Computed values

Q: What does r²SCAN give for an O atom (bonded to 1 In, 1 Ga and 2 Zn; 2.62 Å from the defect) at an O vacancy holding one H (charge +1; as H on metal; the missing O was bonded to 1 In and 2 Zn; nearest metals Zn at 1.8 Å, In at 2.2 Å, Zn at 2.3 Å, In at 2.8 Å and Ga at 3.1 Å) in amorphous InGaZnO₄ quenched at 270 K/ps (remark: not checked against measurements; a learned potential made the glass; includes a lasting rearrangement of the glass; without the cell's charged background, about 0.2 eV higher per unit of positive charge; with the core hole its sign may differ)?
A: The initial-state contribution to the O 1s binding energy shift from the average over O atoms in the defect-free film is 0.23 eV and the change in the atom's initial-state O 1s binding energy on introducing the defect is -0.13 eV.